{"compound": "stannite Cu2Se4SnZn", "system": "-1.5% biaxial strain in the (100) plane", "method": "PBEsol", "lattice constant c [Å]": 11.15, "density [g/cm³]": 5.795, "mean distance to the nearest neighbour [Å]": 2.411, "shortest distance from Sn to its first shell of neighbours [Å]": 2.585, "longest distance from Sn to its first shell of neighbours [Å]": 2.585, "strain normal to the (100) plane [%]": 1.934, "experimental value": "unstrained Cu2Se4SnZn (stannite, I-42m): a = 5.684, c = 11.353 Å (XRD), density = 5.67 g/cm³ (298 K)"}
{"compound": "ordered LiGa0.5Al0.5O2", "space_group": "C2/m", "system": "+3% biaxial strain in the (001) plane", "method": "PET-MAD-S 1.6 (machine-learned potential)", "energy relative to the unstrained cell [meV/atom]": 12.15, "mean in-plane stress, positive in tension [GPa]": 7.219}
{"compound": "Zr3Se2S4", "space_group": "P-1", "system": "+1% biaxial strain in the (001) plane", "method": "PBE+D3(BJ)", "remark": "doubtful", "electron effective mass [electron masses]": 0.55}
{"compound": "hexagonal La2O3", "space_group": "P-3m1", "system": "+1.6% biaxial strain in the (0001) plane, other dimensions held", "method": "TPSS", "calculated smallest direct gap [eV]": 4.165, "experimental value": "La2O3 (C-form, Ia-3): optical gap = 5.6 eV (film, onset of strong absorption, UV absorption edge)"}
{"compound": "AgAlCoTi", "space_group": "P4mm", "system": "-3.6% biaxial strain in the (001) plane", "method": "PBE", "density of states within about 0.2 eV of the Fermi level [states/eV per atom]": 0.869, "mean Fermi velocity [10⁵ m/s]": 2.561, "energy relative to the unstrained cell [meV/atom]": 14.74, "mean in-plane stress, positive in tension [GPa]": -4.927}
{"compound": "Zr2Se3S", "space_group": "Cm", "system": "+0.5% biaxial strain in the (100) plane", "method": "PBE+D3(BJ)", "longest distance from Zr to its first shell of neighbours [Å]": 2.701, "strain normal to the (100) plane [%]": -0.195}
{"compound": "ordered Hf0.5Ti0.5Br4", "space_group": "P2", "method": "PBE", "remark": "doubtful", "electron effective mass [electron masses]": 3.34}
{"compound": "CsH4LiO5S", "space_group": "Cm", "system": "+3% biaxial strain in the (001) plane, other dimensions held", "method": "PBE", "electron effective mass [electron masses]": 0.99}
{"compound": "AlSe4V", "space_group": "I-4", "method": "LDA", "remark": "doubtful: it includes the strain energy of another functional's geometry", "formation energy [eV per atom]": -0.49}
{"compound": "TaW", "space_group": "Cmme", "system": "+1% biaxial strain in the (100) plane", "method": "PBEsol", "volume [Å³ per atom]": 16.7}
{"compound": "ordered HfSn0.5Si0.5O4", "space_group": "Pmmm", "method": "r²SCAN", "calculated smallest direct gap [eV]": 2.647}
{"compound": "Cd3PbS4", "space_group": "Amm2", "method": "PET-OMat-S (machine-learned potential)", "formation energy [eV per atom]": -0.54}